Simulation summary

CdZn(SCN)₄ (I4̄, #82)
functional: r2SCAN with spin–orbit coupling
valence spin splitting: 0.00 meV
conduction spin splitting: 0.00 meV

Ca₂BiNbO₆ (Cmc2₁, #36)
functional: r2SCAN with spin–orbit coupling
valence spin splitting: 0.00 meV
conduction spin splitting: 69 meV

Ca₃SeO₆ (P2₁/c, #14)
functional: r2SCAN with spin–orbit coupling
valence spin splitting: 0.00 meV
valence spin splitting coefficient α: 0.00 eV Å
conduction spin splitting: 0.00 meV
conduction spin splitting coefficient α: 0.00 eV Å

Pb₃GaCl₇ (C2/m, #12)
functional: r2SCAN with spin–orbit coupling
valence spin splitting: 0.00 meV
valence spin splitting coefficient α: 0.00 eV Å
conduction spin splitting: 0.00 meV
conduction spin splitting coefficient α: 0.00 eV Å

CaLa2B10O19 (C2)
functional: r2SCAN with spin–orbit coupling
valence spin splitting: 1 meV
conduction spin splitting: 10 meV

SrTaO₂N (Ama2, #40)
functional: r2SCAN with spin–orbit coupling
valence spin splitting: 0.00 meV
conduction spin splitting: 0.00 meV
conduction spin splitting coefficient α: 0.11 eV Å

SnI₂ (P6₃mc, #186)
functional: r2SCAN with spin–orbit coupling
valence spin splitting: 0.00 meV
valence spin splitting coefficient α: 0.06 eV Å
conduction spin splitting: 0.00 meV
conduction spin splitting coefficient α: 0.06 eV Å

YPTeSe₃ (P1̄, #2)
functional: r2SCAN with spin–orbit coupling
valence spin splitting: 0.00 meV
valence spin splitting coefficient α: 0.00 eV Å
conduction spin splitting: 0.00 meV
conduction spin splitting coefficient α: 0.00 eV Å

SrCu₂F₈ (I4̄, #82)
functional: r2SCAN with spin–orbit coupling
valence spin splitting: 26 meV
conduction spin splitting: 0.00 meV

UO₂Cl₂·H₂O (P2₁/m, #11)
functional: r2SCAN with spin–orbit coupling
valence spin splitting: 0.00 meV
valence spin splitting coefficient α: 0.00 eV Å
conduction spin splitting: 0.00 meV
conduction spin splitting coefficient α: 0.00 eV Å

Bi₃Se₄Br (C2/m, #12)
functional: r2SCAN with spin–orbit coupling
valence spin splitting: 0.00 meV
valence spin splitting coefficient α: 0.00 eV Å
conduction spin splitting: 0.00 meV
conduction spin splitting coefficient α: 0.00 eV Å

Ca₂ZrSnN₄ (P2/m, #10)
functional: r2SCAN with spin–orbit coupling
valence spin splitting: 0.00 meV
valence spin splitting coefficient α: 0.00 eV Å
conduction spin splitting: 0.00 meV
conduction spin splitting coefficient α: 0.00 eV Å

C₂₄H₁₈N₄O₆PdS₂ (P1̄, #2)
functional: r2SCAN with spin–orbit coupling
valence spin splitting: 0.00 meV
valence spin splitting coefficient α: 0.00 eV Å
conduction spin splitting: 0.00 meV
conduction spin splitting coefficient α: 0.00 eV Å

C₇H₆O₃S (P2₁/c, #14)
functional: r2SCAN with spin–orbit coupling
valence spin splitting: 0.00 meV
valence spin splitting coefficient α: 0.00 eV Å
conduction spin splitting: 0.00 meV
conduction spin splitting coefficient α: 0.00 eV Å

Hf3N4 (R-3m)
functional: r2SCAN with spin–orbit coupling
valence spin splitting: 0.00 meV
valence spin splitting coefficient α: 0.00 eV Å
conduction spin splitting: 0.00 meV
conduction spin splitting coefficient α: 0.00 eV Å

FrPN₂ (C2/c, #15)
functional: r2SCAN with spin–orbit coupling
valence spin splitting: 0.00 meV
valence spin splitting coefficient α: 0.00 eV Å
conduction spin splitting: 0.00 meV
conduction spin splitting coefficient α: 0.00 eV Å